Calculated properties

Crystal	System	Method	Remark	Thermochemical threshold energy at 0 K [eV]
gas-phase ion-pair formation e⁻ + Nb(O)H(OiPr)2 → NbO(OiPr)2⁺ + H⁻ + e⁻	-	r2SCAN-D4//ωB97X-D3(BJ)	not checked against measurements	9.17
the gas-phase ion-pair formation e⁻ + SbH(NEtMe)2 → Sb(NEtMe)2⁺ + H⁻ + e⁻	-	PBE0-D3(BJ)//ωB97X-D3(BJ)	not checked against measurements	7.90
gas-phase dissociative electron attachment e⁻ + La(OEt)3 → La(OEt)2 + OEt⁻	-	r2SCAN-D4//ωB97X-D3(BJ)	not checked against measurements	2.84
gas-phase ion-pair formation e⁻ + Mg(OH)(hfac) → Mg(OH)⁺ + hfac⁻ + e⁻	hfac: hexafluoroacetylacetonato	ωB97M-V//ωB97X-D3(BJ)	not checked against measurements	8.73
gas-phase dissociative ionization e⁻ + SbMe2(NiPr2) → SbMe2⁺ + NiPr2 + 2 e⁻	-	B2GP-PLYP-D3(BJ)//ωB97X-D3(BJ)	not checked against measurements	9.70
gas-phase dissociative ionization e⁻ + MoO2(NH2)(iPr-amd) → MoO2(NH2)⁺ + iPr-amd + 2 e⁻	iPr-amd: N,N'-diisopropylacetamidinato	r2SCAN-D4//ωB97X-D3(BJ)	not checked against measurements	12.15
gas-phase dissociative electron attachment e⁻ + LaH(OEt)2 → La(OEt)2⁻ + H	-	CCSD(T)//ωB97X-D3(BJ)	not checked against measurements	1.96
gas-phase dissociative ionization e⁻ + P(NHMe)3 → P(NHMe)2 + NHMe⁺ (rearranged) + 2 e⁻	-	r2SCAN-D4//ωB97X-D3(BJ)	not checked against measurements	9.16
gas-phase dissociative ionization e⁻ + ScCl3(NMe3) → ScCl2(NMe3) + Cl⁺ + 2 e⁻	-	PBE0-D3(BJ)//ωB97X-D3(BJ)	not checked against measurements	18.31
the gas-phase ion-pair formation e⁻ + Nb(NMe2)2 → Nb(NMe2)⁻ + NMe2⁺ (rearranged) + e⁻	-	CCSD(T)//ωB97X-D3(BJ)	not checked against measurements	8.78
gas-phase dissociative electron attachment e⁻ + LaCl2(OSiMe3) → LaCl2⁻ + OSiMe3	-	PBE0-D3(BJ)//ωB97X-D3(BJ)	not checked against measurements	4.44
gas-phase dissociative ionization e⁻ + SiF2(SMe) → SiF2 + SMe⁺ (rearranged) + 2 e⁻	-	PBE0-D3(BJ)//ωB97X-D3(BJ)	not checked against measurements	9.81
dissociative electron capture by gaseous GeCl3(O2CH) to give GeCl2(O2CH) + Cl⁻	-	CCSD(T)//ωB97X-D3(BJ)	not checked against measurements	0.34
gas-phase dissociative electron attachment e⁻ + Al(OH)(Me-amd)2 → Al(Me-amd)2⁻ (rearranged) + OH	Me-amd: N,N'-dimethylacetamidinato	r2SCAN-D4//ωB97X-D3(BJ)	not checked against measurements	5.28
gas-phase dissociative electron attachment e⁻ + MoCl(NCMe)2 → MoCl(NCMe)⁻ (rearranged) + MeCN	NCMe: acetonitrile	ωB97M-V//ωB97X-D3(BJ)	not checked against measurements	0.23
gas-phase dissociative ionization e⁻ + Si(OMe)3(dmae) → Si(OMe)3⁺ + dmae + 2 e⁻	dmae: 2-dimethylaminoethoxo	r2SCAN-D4//ωB97X-D3(BJ)	not checked against measurements	11.00
gas-phase dissociative electron attachment e⁻ + SbH(iPr)2 → Sb(iPr)2⁻ + H	-	ωB97M-V//ωB97X-D3(BJ)	not checked against measurements	1.75
gas-phase dissociative ionization e⁻ + AlMe2(iPr-amd) → AlMe2 + iPr-amd⁺ (rearranged) + 2 e⁻	iPr-amd: N,N'-diisopropylacetamidinato	ωB97M-V//ωB97X-D3(BJ)	not checked against measurements	10.83
the gas-phase dissociative electron attachment e⁻ + LaCp2Br → LaCp2 + Br⁻	-	PBE0-D3(BJ)//ωB97X-D3(BJ)	not checked against measurements	1.45
the gas-phase dissociative electron attachment e⁻ + CrO2H(NMe2) → CrO2H + NMe2⁻	-	CCSD(T)//ωB97X-D3(BJ)	not checked against measurements; some of this molecule's thresholds have a large triples correction	3.29
gas-phase dissociative ionization e⁻ + Mg(NEt2)(OH) → Mg(OH)⁺ + NEt2 + 2 e⁻	-	CCSD(T)//ωB97X-D3(BJ)	not checked against measurements	10.48
gas-phase dissociative ionization e⁻ + IrCp(vtms)(CO) → IrCp(CO)⁺ + SiMe3(vinyl) + 2 e⁻	vtms: vinyltrimethylsilane	ωB97M-V//ωB97X-D3(BJ)	not checked against measurements	9.58
gas-phase dissociative electron attachment e⁻ + Zr(NMe2)3(OSiH3) → Zr(NMe2)2(OSiH3)⁻ + NMe2	-	r2SCAN-D4//ωB97X-D3(BJ)	not checked against measurements	3.29
the gas-phase dissociative electron attachment e⁻ + SbH(NEtMe)2 → Sb(NEtMe)2⁻ + H	-	B2GP-PLYP-D3(BJ)//ωB97X-D3(BJ)	not checked against measurements	1.58